According to r2SCAN+rVV10, GaAsO₄ (space group P2/c, No. 13) has a formation energy of -1.69 eV per atom. Experimentally, GaAsO4 (P3121) has a formation enthalpy of -240.6 kcal/mol (298 K).
At the DFT-r2SCAN level, HgTiO₃ (space group R3̄, No. 148) shows a formation energy of -2.10 eV per atom.
At the DFT-PBEsol level, MoPt3 (space group C2/m) (elements: metals) shows an energy of the cheapest swap of two unlike atoms of 0.15 eV.
At the the study of doping limits (r2SCAN+rVV10, against HSE06's band edges) level, Tl₂CaS₄ (space group R3̄m, No. 166) shows a p-type doping limit above the valence-band top of 1.16 eV.
At the DFT-r2SCAN level, WCoSi (space group Ama2, No. 40) shows a mean energy of a set of vacancies of 2.09 eV.
According to DFT-r2SCAN, ZrC₅₃ (space group F4̄3m, No. 216) has a bulk modulus of 413 GPa.
At the DFT-r2SCAN level, Hf₂TiW₃ (space group P6₃/mmc, No. 194) shows a bulk modulus of 197 GPa.
According to r2SCAN+rVV10, a BaRh₂Bi₂(010) slab (space group P2₁/m, No. 11) has a surface energy of 0.88 J/m².
At the DFT-r2SCAN level, KB4P5 (space group P2221) shows a magnetic moment of 0.00 μB per atom.
According to DFT-r2SCAN, a Ba₃₁CaTi₇SiN₃₂(101̄) slab (space group P1, No. 1) (remark: may be polar) has a surface energy of 0.65 J/m².
According to DFT-r2SCAN, Be₂GeSiAs₄ (space group I4̄, No. 82) has a density of 4.49 g/cm³, an energy above competing phases of 0 meV/atom and a cohesive energy of 3.72 eV/atom.
According to DFT-r2SCAN, MgGaS₂Cl (space group P3̄m1, No. 164) has a bulk modulus of 24 GPa.
According to DFT-HSE06, NaLiBe₃O₄ (space group P1̄, No. 2) has a calculated least direct gap of 7.78 eV.
According to DFT-r2SCAN, a Rh₂HfGe(114) slab (space group I4/mmm, No. 139) has a surface energy of 1.84 J/m².
According to r2SCAN+rVV10, Sr₃GaN₃ (space group P2₁/c, No. 14) has a bulk modulus of 87 GPa.
According to DFT-r2SCAN, Hf9Os4B (space group P63/mmc) has a density of 15.32 g/cm³, an energy above competing phases of 115 meV/atom, a cohesive energy of 7.29 eV/atom and a states at Fermi level of 0.51 per eV per atom.
According to DFT-HSE06, BaBeGeO4 (space group P31c) has a calculated least direct gap of 5.73 eV.
At the DFT-PBEsol level, orthorhombic CaTiO₃ shows a formation energy of -3.25 eV per atom. Measurements on CaTiO3 (Pnma) find a formation enthalpy of -1660.6 kJ/mol (298 K).
At the DFT-r2SCAN level, a Mn₂Fe₇Si₃(101) slab (space group P2₁/m, No. 11) shows a surface energy of 1.74 J/m².
According to DFT-r2SCAN, Li₂Sc₂Zr₅N₈ (space group P3m1, No. 156) has a shear modulus of 145 GPa and a Young's modulus of 351 GPa.
According to RPBE, the (0001) surface of CaNi5Pt42 (space group P-3m1) has an adsorption energy of whole H2O in RPBE of -0.55 eV.
According to DFT-r2SCAN, B2 HfCo (space group Pm3̄m, No. 221) has a lead of parallel spins over the best other order of 34 meV per magnetic atom.
According to DFT-r2SCAN, TiFe₄Si₃ (space group Im3̄m, No. 229) has a density of 6.90 g/cm³, an energy above competing phases of 7 meV/atom and a cohesive energy of 5.08 eV/atom.
At the DFT-r2SCAN level, a ZnAu₂GeO₄(110) slab (space group I4̄2d, No. 122) shows a surface energy of 0.78 J/m².
According to DFT-r2SCAN, Hf₁₃Mo₃N₁₆ (space group Cmmm, No. 65) has a volume of 12.7 Å³ per atom.
At the r2SCAN+rVV10 level, Cs₂HfS₄ (space group Pbca, No. 61) shows a density of 4.56 g/cm³, an energy above competing phases of -10 meV/atom and a cohesive energy of 4.49 eV/atom.
According to HSEsol, LiLaAg₁₅Ga₈Al₇Se₃₂ (space group P1, No. 1) has a density of 5.40 g/cm³ and an energy above competing phases of 31 meV/atom.
At the r2SCAN+U level, MgNiScTaO6 (space group R3) (remark: without LO-TO splitting) shows a highest zone-center phonon of 786 cm⁻¹.
According to DFT-r2SCAN, Sc10GeN9 (space group P4mm) (no spin) has a density of 4.22 g/cm³, a cohesive energy of 6.23 eV/atom and a states at Fermi level of 0.327 per eV per atom.
At the DFT-r2SCAN level, Zr₃Re₁₀N₂₀ (space group Pmma, No. 51) shows a volume of 11.5 Å³ per atom.
At the DFT-HSE06 level, Li11Sr4Ca4CuP4N16 (space group P1) shows a formation energy of -0.86 eV per atom.
According to DFT-r2SCAN, CoPt₄ (space group I4/mmm, No. 139) has a density of 19.18 g/cm³, an energy above competing phases of 31 meV/atom, a cohesive energy of 5.57 eV/atom and a states at Fermi level of 1.04 per eV per atom.